Calculated properties

| Formula | Symmetry | Functional | Remark | Result |
|---|---|---|---|---|
| ErYO2Se | P3m1 | r2SCAN meta-GGA | - | distance to the next valence band 0.00 eV |
| Co1 Ni2 | C2/c, No. 15 | r2SCAN meta-GGA | - | states at the Fermi level per eV per atom of its element (Co 3d) 0.80; states at the Fermi level per eV per atom of its element (Ni 3d) 0.77 |
| Ca1 Ga3 La1 O7 | P21, No. 4 | r²SCAN shifted to the HSE06 gap | - | refractive index at long wavelengths 1.81; electronic permittivity 3.27; refractive index at 589 nm 1.84; birefringence at long wavelengths 0.028; birefringence at 589 nm 0.028; Abbe number 43 |
| ZrFeRhSi2 | I-4m2 | r2SCAN meta-GGA | With all its spins parallel, the crystal lies 14 meV per spin above this order in r2SCAN, which is far less than in the model. So its spins don't follow the model, and none of these values can be relied on | mean spins with what they induce (Fe) 1.79 μB |